DFT results

Crystal & Symmetry & Theory & Result \\
\hline
tetragonal Ag₉ZnIn₂ & P4/mmm & r²SCAN & Ag 4d electron count per atom (filled states) 9.8; occupied Ag 4d band centre relative to E_F -5.11 eV; Zn 3d electron count per atom (filled states) 10; occupied Zn 3d band centre relative to E_F -7.71 eV; In 5s electron count per atom (filled states) 1.4; occupied In 5s band centre relative to E_F -5.97 eV \\
schafarzikite-type zinc antimonite & - & r²SCAN & O 2p electron count per atom (filled states) 5.1; occupied O 2p band center relative to the valence band maximum -3.06 eV \\
Pd5AuAs & P4/mmm & r²SCAN & Pd 4d electron count per atom (filled states) 9.3; occupied Pd 4d band centre relative to E_F -2.70 eV; Au 5d electron count per atom (filled states) 9.7; occupied Au 5d band centre relative to E_F -4.14 eV; As 4s electron count per atom (filled states) 1.6; occupied As 4s band centre relative to E_F -12.30 eV \\
orthorhombic Ca₂FeGaO₅ & Pnma & r²SCAN+U & O 2p electron count per atom (filled states) 5.2; occupied O 2p band center relative to the valence band maximum -2.99 eV \\
Si6O7Cl10 & P21/m & r²SCAN+rVV10 & Si 3p electron count per atom (filled states) 1.0; occupied Si 3p band center relative to the valence band maximum -4.37 eV; O 2p electron count per atom (filled states) 5.2; occupied O 2p band center relative to the valence band maximum -3.56 eV; Cl 3p electron count per atom (filled states) 5.3; occupied Cl 3p band center relative to the valence band maximum -1.56 eV \\
orthorhombic CuMg₃Sn₂S₈ & Imm2 & r²SCAN & Cu 3d electron count per atom (filled states) 9.6; occupied Cu 3d band centre relative to E_F -2.01 eV; Sn 5s electron count per atom (filled states) 1.2; occupied Sn 5s band centre relative to E_F -8.00 eV; Sn 5p electron count per atom (filled states) 2.0; S 3p electron count per atom (filled states) 5.0 \\
Sr2NiO3F & I4mm & r²SCAN+U & Ni 3d electron count per atom (filled states) 8.1; occupied Ni 3d band centre relative to E_F -3.39 eV; O 2p electron count per atom (filled states) 5.2; occupied O 2p band centre relative to E_F -2.01 eV; F 2p electron count per atom (filled states) 5.8; occupied F 2p band centre relative to E_F -4.47 eV \\
hexagonal La₅Bi₃Br & P6₃/mcm & r²SCAN+rVV10 & Bi 6p electron count per atom (filled states) 3.5; occupied Bi 6p band centre relative to E_F -2.52 eV; Br 4p electron count per atom (filled states) 5.2; occupied Br 4p band centre relative to E_F -6.27 eV \\
orthorhombic ScMgPd & Cmcm & r²SCAN & Sc 3d electron count per atom (filled states) 1.8; occupied Sc 3d band centre relative to E_F -1.78 eV; Pd 4d electron count per atom (filled states) 9.4; occupied Pd 4d band centre relative to E_F -3.51 eV \\
cubic Ca₂PdAu & Fm3̄m & r²SCAN & Pd 4d electron count per atom (filled states) 9.7; occupied Pd 4d band centre relative to E_F -2.76 eV; Au 5d electron count per atom (filled states) 9.8; occupied Au 5d band centre relative to E_F -4.93 eV \\
monoclinic NaBaTaSe₄ & P2₁/m & r²SCAN+rVV10 & Ba 5p electron count per atom (filled states) 6.0; occupied Ba 5p band center relative to the valence band maximum -12.59 eV; Ta 5d electron count per atom (filled states) 3.7; Se 4p electron count per atom (filled states) 4.8; occupied Se 4p band center relative to the valence band maximum -1.81 eV \\
BaHfSb2 & R-3m & r²SCAN+rVV10 & Ba 5p electron count per atom (filled states) 6.0; occupied Ba 5p band centre relative to E_F -13.73 eV; Hf 5d electron count per atom (filled states) 2.8; Sb 5s electron count per atom (filled states) 1.7; occupied Sb 5s band centre relative to E_F -9.06 eV; Sb 5p electron count per atom (filled states) 4.2 \\